Computed values

molybdenum (Mo) [Im-3m], C-O interstitial pair, 108 atoms in the defect-free supercell | RPBE on rescaled r2SCAN geometries (remark: not checked against measurements; the interaction reaches far, so further shells and periodic images may matter; only an order of magnitude, with no vibrational entropy) | log10 of the equilibrium pairing constant (the pairs' concentration over the product of the lone atoms', all per host atom, in dilute solution at 100 °C) 6.5 | log10 of the equilibrium pairing constant (the pairs' concentration over the product of the lone atoms', all per host atom, in dilute solution at 400 °C) 4.0